Computed values

formula, system, method, remark, result
clean W(100) surface, "one impact of a neutral 8 eV He atom, incident along the normal, on a line that passes 1.65 Å from W at the top and 1.80 Å from W at the top, slab at 0 K, depths below the host's highest atom, negative above it", r2SCAN molecular dynamics, "one trajectory, not a mean", nearest-neighbor distance of the projectile at t = 22.4 fs 1.40 Å; nearest-neighbor distance of the projectile at t = 28.7 fs 1.86 Å; nearest-neighbor distance of the projectile at t = 33 fs 2.09 Å; nearest-neighbor distance of the projectile at t = 36.7 fs 2.37 Å; nearest-neighbor distance of the projectile at t = 43.8 fs 3.03 Å; nearest-neighbor distance of the projectile at t = 47.3 fs 3.49 Å
(0001) graphite surface, "one impact of a neutral 56 eV Ar atom, incident along the normal, aimed at a point 0.1 Å from the highest C atom, on a line that passes 0.10 Å from C at the top and 1.36 Å from C at the top, slab at 0 K, depths below the host's highest atom, negative above it", r2SCAN molecular dynamics, "one trajectory, not a mean", nearest-neighbor distance of the projectile at t = 0.8 fs 3.42 Å; nearest-neighbor distance of the projectile at t = 4.7 fs 2.77 Å; nearest-neighbor distance of the projectile at t = 8.7 fs 2.13 Å; nearest-neighbor distance of the projectile at t = 12.9 fs 1.55 Å; nearest-neighbor distance of the projectile at t = 16.7 fs 1.23 Å; nearest-neighbor distance of the projectile at t = 18.7 fs 1.28 Å
amorphous SiO2 with free OH at a surface density of 1.4 groups/nm², "one impact of a neutral 25 eV Ar atom, incident along the normal, aimed at a point 0.1 Å from the middle of the widest gap between the top atoms, on a line that passes 0.78 Å from O 3.4 Å below the top and 1.48 Å from Si 3.7 Å below the top, slab at 0 K, depths below the host's highest atom, negative above it", r2SCAN molecular dynamics, "one trajectory, not a mean; a learned potential made the glass", nearest-neighbor distance of the projectile at t = 34.4 fs 1.91 Å; nearest-neighbor distance of the projectile at t = 47.3 fs 2.13 Å; nearest-neighbor distance of the projectile at t = 137.3 fs 2.57 Å; nearest-neighbor distance of the projectile at t = 183.8 fs 2.68 Å; nearest-neighbor distance of the projectile at t = 213.8 fs 2.18 Å; nearest-neighbor distance of the projectile at t = 258.8 fs 3.27 Å
Cl-Si(100)(2×1) with one Si-Cl bond on each dimer atom, "one impact of a neutral 25 eV Ar atom, incident along the normal, aimed at a point 0.1 Å from the middle of the widest gap between the top atoms, on a line that passes 1.90 Å from Si 1.2 Å below the top and 0.15 Å from Si 2.5 Å below the top, slab at 0 K, depths below the host's highest atom, negative above it", r2SCAN molecular dynamics, "one trajectory, not a mean", nearest-neighbor distance of the projectile at t = 556 fs 2.69 Å
bare Pt(111), "one impact of a neutral 4 eV Xe atom, incident at 45° from the normal, on a line that passes 0.97 Å from Pt at the top and 1.34 Å from Pt at the top, slab at 0 K, depths below the host's highest atom, negative above it", r2SCAN molecular dynamics, "one trajectory, not a mean", nearest-neighbor distance of the projectile at t = 166.8 fs 2.40 Å; nearest-neighbor distance of the projectile at t = 172.8 fs 2.41 Å; nearest-neighbor distance of the projectile at t = 244.8 fs 3.25 Å; nearest-neighbor distance of the projectile at t = 280.8 fs 3.55 Å; nearest-neighbor distance of the projectile at t = 316.8 fs 3.83 Å; nearest-neighbor distance of the projectile at t = 388.8 fs 4.68 Å
fluorinated monoclinic HfO2(-111) surface with 18.3 F atoms per nm², "one impact of a neutral 15 eV Ar atom, incident along the normal, aimed at a point 0.1 Å from the highest atom, which is F, on a line that passes 0.08 Å from F 1.8 Å above the top and 0.69 Å from Hf at the top, slab at 0 K, depths below the host's highest atom, negative above it", r2SCAN molecular dynamics, "one trajectory, not a mean", nearest-neighbor distance of the projectile at t = 108.1 fs 3.67 Å